DFT results

We ran rVV10 on a neutral selenium vacancy (VSe) (site 3 of 3) in Pt$_{3}$TeS$_{2}$Se$_{3}$ (P3m1, #156) (36-atom simulation cell) and found that its average DOS within approximately ±0.4 eV of the Fermi level is 0.350 states/eV per atom.

We ran DFT-PBEsol on Co4Pd3Mn2 (C2/m) and found that its lattice parameter along the a axis is 11.22 angstrom, its b-axis length is 3.614 angstrom, its lattice constant c is 5.892 angstrom, its mass per unit volume is 9.763 g/cm3, its average nearest-neighbour interatomic distance is 2.499 angstrom and its conventional unit cell angle β is 108.8 °.

We ran GFN1-xTB (tight binding) on a sheet of AgBrCl (remark: doubtful: it relaxed to a cell whose proportions differ from the given one's by over 8%) and found that its average DOS within approximately ±0.4 eV of the Fermi level is 0.852 states/eV per atom.

We ran DFT-PBEsol on Ca$_{2}$Fe$_{2}$Ge$_{2}$N(010) surface (C2/m, #12) (3.9 Å thick film) and found that its WF is 3.70 eV.

When Zr$_{6}$RuS (P$\bar{1}$, #2) is calculated with PET-OMat-S (machine-learned potential), the cell volume per atom is 21.2 Å^3/atom.

We ran DFT-r2SCAN on neutral antisite tellurium on the cadmium sublattice (TeCd) (site 1 of 4) in Cd$_{6}$SSe$_{2}$Te$_{3}$ (Pmm2, #25) (24-atom simulation cell) (remark: doubtful: the moment doesn't fit the electron count, so bands are partly filled on this k-mesh) and found that its total magnetization of the cell is 0.666 μB and its maximum site-projected spin moment is 0.217 μB.

Experimentally, undoped Cu2CdSiS4 (orthorhombic, Pmn21) has a band gap of 2.45 eV. When a tellurium-for-sulfur substitution (TeS) (site 2 of 3) in wurtzite-stannite Cu$_{2}$CdSiS$_{4}$ (1 of 16 replaced) is calculated with DFT-r2SCAN, the calculated maximum bandgap in the neighbourhood of the Fermi energy is 1.225 eV and the calculated energy separation between the highest filled and lowest empty states is 1.225 eV.

When 4Hc-TaSe$_{2}$ (P6$_{3}$mc, #186) is calculated with DFT (LDA), the average DOS within approximately ±0.4 eV of the Fermi level is 0.690 states/eV per atom.

When Ca substituting for K in KNa4I5 (Immm) (1 in 5) is calculated with DFT-r2SCAN, the lattice parameter along the a axis is 4.663 angstrom, the b-axis length is 6.637 angstrom, the lattice constant c is 23.31 angstrom, the ⟨d⟩ from the doped site to its 6 NNs is 3.185 angstrom and the ΔV/V (per-atom volumes) is 0.270 %.

When the (001) surface of Sr2Ga2Ge (C2/m) (10.5 Å film) is calculated with DFT-HSE06, the WF is 2.69 eV.

We ran DFT-r2SCAN on PdNi$_{2}$(0001) surface (P$\bar{3}$m1, #164) (12.4 Å thick film) and found that its WF is 4.82 eV.

When SnGe$_{3}$(110) surface (Pmm2, #25) (d$_{slab}$ = 10.6 Å, hydrogen termination) is calculated with DFT-r2SCAN, the distance between the slab's top and bottom atomic planes, not counting H is 9.449 angstrom and the minimum pair distance r$_{min}$ (H atoms omitted) is 2.432 angstrom.

When a neutral Sn interstitial in Sn4AsTe2S (P2/m) (32-atom cell) is calculated with DFT-HSE06, the average DOS within approximately ±0.4 eV of the Fermi level is 0.221 states/eV per atom.

We ran PET-OMat-S (machine-learned potential) on Zr$_{3}$Nb$_{2}$N$_{5}$(100) surface (C2/m, #12) (13.8 Å thick film) and found that its surface energy is 2.15 J/m2.

When a neutral silicon vacancy (VSi) in Hf$_{2}$AlSi$_{2}$ (Immm, #71) (30-atom simulation cell) is calculated with DFT-r2SCAN, the average DOS within approximately ±0.4 eV of the Fermi level is 0.339 states/eV per atom.

We ran SevenNet-0 (machine-learned potential) on the (100) surface of La2SnO5 (Pbam) (9.8 Å film) and found that its surface energy is 0.66 J/m2.

When a manganese-for-titanium substitution (MnTi) (3-fold site) in Ti$_{4}$AlN$_{3}$ (P6$_{3}$/mmc, #194) (x_Mn = 12.5%) is calculated with DFT-PBEsol, the lattice parameter along the a axis is 2.957 angstrom, the lattice constant c is 22.85 angstrom, the ⟨d⟩ from the doped site to its 3 NNs is 1.874 angstrom and the ΔV/V (per-atom volumes) is -2.298 %.

We ran DFT-HSE06 on Y$_{2}$PdAuAl$_{4}$ (Amm2, #38) (remark: doubtful: it includes the strain energy of another functional's geometry) and found that its E$_{f}$ is -0.86 eV per atom.

When a neutral O interstitial in calcite-type FeBO3 (R-3c) (40-atom cell, from the pure elements) is calculated with r²SCAN+rVV10 (remark: doubtful: it includes the strain energy of another functional's geometry), the ΔE$_{f}$ is 3.07 eV.

When neutral antisite cobalt on the hafnium sublattice (CoHf) in HfCo$_{5}$ (F$\bar{4}$3m, #216) (24-atom simulation cell) is calculated with DFT-HSE06, the average DOS within approximately ±0.4 eV of the Fermi level is 0.373 states/eV per atom.

We ran HSE03 on a (111)-oriented surface of cesium thorium iodide Cs2ThI6 (Fm-3m, #225) (13.7-Å-thick slab) and found that its electron affinity (EA) is 2.53 eV.

We ran DFT-PBEsol on CaHfNi$_{2}$(110) surface (P4/mmm, #123) (9.1 Å thick film) and found that its WF is 3.26 eV.

When Ca$_{2}$AuZn$_{3}$ (Cm, #8) is calculated with PET-OMat-S (machine-learned potential), the cell volume per atom is 21.6 Å^3/atom.

When Ce$_{2}$N$_{2}$Se(11$\bar{2}$0) surface (P$\bar{3}$m1, #164) (3.9 Å thick film) is calculated with TASK, the electron affinity (EA) is 2.67 eV.